Within r2SCAN, Na2BaTe2 in P-3m1 is found to have a density of 3.95 g/cm³, an energy above competing phases of 4 meV/atom and a cohesive energy of 3.27 eV/atom.
CuPdVO6 in P-421m was studied in r2SCAN, where its density equals 5.86 g/cm³, its energy above competing phases equals 94 meV/atom, its cohesive energy equals 4.51 eV/atom and its states at Fermi level equals 0.22 per eV per atom.
Within r2SCAN+rVV10, Se2S in C2 is found to have a density of 4.04 g/cm³ and a cohesive energy of 2.79 eV/atom.
Al31BiSb16As16 in C2 (spin-unpolarized) was studied in HSEsol, where its density equals 4.23 g/cm³.
Within r2SCAN, La15TcO16Se4S8 in Pm is found to have a density of 5.57 g/cm³, an energy above competing phases of 78 meV/atom and a cohesive energy of 6.25 eV/atom.
RbReO3 in Cmmm was studied in r2SCANh, where its density equals 7.92 g/cm³ and its energy above competing phases equals 112 meV/atom.
Within r2SCAN+rVV10, Na6Ca(SO4)4 in P-1 is found to have a density of 2.80 g/cm³, an energy above competing phases of 28 meV/atom and a cohesive energy of 4.54 eV/atom.
Pt4AgAu in P3m1 was studied in r2SCAN, where its density equals 18.90 g/cm³, its energy above competing phases equals 31 meV/atom, its cohesive energy equals 4.84 eV/atom and its states at Fermi level equals 1.07 per eV per atom.
Within r2SCAN, Li8GeO6 in P63cm is found to have a density of 2.69 g/cm³, an energy above competing phases of 4 meV/atom and a cohesive energy of 4.31 eV/atom.
Within r2SCAN+rVV10, Bi23MoSe30S6 in Cm is found to have a density of 7.01 g/cm³, an energy above competing phases of 112 meV/atom and a cohesive energy of 3.09 eV/atom.
CsCu2S2 in I4/mmm was studied in r2SCAN, where its density equals 4.99 g/cm³, its energy above competing phases equals -9 meV/atom, its cohesive energy equals 3.58 eV/atom and its states at Fermi level equals 0.61 per eV per atom.
Cu2ReCl6 in P21/c was studied in r2SCAN+rVV10, where its density equals 4.37 g/cm³, its energy above competing phases equals 57 meV/atom and its cohesive energy equals 3.45 eV/atom.
Ti3(BO3)4 in R-3 was studied in r2SCAN+rVV10, where its density equals 3.34 g/cm³, its energy above competing phases equals 111 meV/atom and its cohesive energy equals 6.75 eV/atom.
Within r2SCAN+U, Ba2ZnNiO5 in Imma is found to have a density of 6.16 g/cm³.
Within r2SCAN+D4, V4Sb7Se17 in P1 is found to have a density of 5.51 g/cm³ and a states at Fermi level of 0.058 per eV per atom.
Co5Ni2 in C2/m was studied in r2SCAN, where its density equals 9.19 g/cm³, its energy above competing phases equals 23 meV/atom, its cohesive energy equals 4.68 eV/atom and its states at Fermi level equals 0.79 per eV per atom.